formula; symmetry; system; method; remark; result
In2BiAs; I-42d; (102) surface; r2SCAN; on (102), next to As and In; "energy barrier for dissociating gaseous H2 on the surface (r²SCAN) 1.148 eV; adsorption energy ΔE_ads of H2 dissociated into neighboring fragments, calculated with r2SCAN 0.16 eV; DFT-r2SCAN transition-state energy for bond cleavage in H2 1.15 eV"
(010)-oriented monoclinic Hg3TeS2 surface; Cc; -; r2SCAN; on (010), next to Hg and S; "energy barrier for dissociating gaseous H2 on the surface (r²SCAN) 1.027 eV; adsorption energy ΔE_ads of H2 dissociated into neighboring fragments, calculated with r2SCAN 0.47 eV; DFT-r2SCAN transition-state energy for bond cleavage in H2 1.03 eV"
(11-20)-oriented beta-cadmium orthotellurate surface; -; -; r2SCAN; on (11−20), next to Cd and O; "energy barrier for dissociating gaseous H2 on the surface (r²SCAN) 0.283 eV; DFT-r2SCAN reaction barrier for H2 dissociation from the adsorbed molecular precursor 0.42 eV; DFT-r2SCAN transition-state energy for bond cleavage in H2 0.28 eV; adsorption energy ΔE_ads of H2 dissociated into neighboring fragments, calculated with r2SCAN -0.80 eV"
(001)-oriented orthorhombic BiZr4Te3 surface; Pmmn; -; r2SCAN; on (001), next to Bi and Zr; "energy barrier for dissociating gaseous H2 on the surface (r²SCAN) 1.66 eV; DFT-r2SCAN transition-state energy for bond cleavage in H2 1.66 eV"
(112)-oriented triclinic Li5Ni7O12 surface; P1; -; r2SCAN; on (112), next to Ni and O; "energy barrier for dissociating gaseous H2 on the surface (r²SCAN) 0.62 eV; DFT-r2SCAN reaction barrier for H2 dissociation from the adsorbed molecular precursor 0.73 eV; DFT-r2SCAN transition-state energy for bond cleavage in H2 0.62 eV; adsorption energy ΔE_ads of H2 dissociated into neighboring fragments, calculated with r2SCAN -0.03 eV"
Zr7N8; Fm-3m; (100) surface; r2SCAN; on the Zr3N4 side of (100), next to N and Zr; "energy barrier for dissociating gaseous H2 on the surface (r²SCAN) 0.322 eV; DFT-r2SCAN reaction barrier for H2 dissociation from the adsorbed molecular precursor 0.46 eV; DFT-r2SCAN transition-state energy for bond cleavage in H2 0.32 eV; adsorption energy ΔE_ads of H2 dissociated into neighboring fragments, calculated with r2SCAN -0.43 eV"
(110)-oriented chalcopyrite In0.5Ga0.5Sb surface; -; -; r2SCAN; on (110), next to In and Sb; "energy barrier for dissociating gaseous H2 on the surface (r²SCAN) 1.042 eV; DFT-r2SCAN transition-state energy for bond cleavage in H2 1.04 eV; adsorption energy ΔE_ads of H2 dissociated into neighboring fragments, calculated with r2SCAN 0.32 eV"
(0001)-oriented hexagonal Sc2MgN surface; P63/mmc; -; r2SCAN; on the Sc side of (0001), nearest to Sc; "energy barrier for dissociating gaseous H2 on the surface (r²SCAN) 0.092 eV; adsorption energy ΔE_ads of H2 dissociated into neighboring fragments, calculated with r2SCAN -2.94 eV; DFT-r2SCAN transition-state energy for bond cleavage in H2 0.09 eV"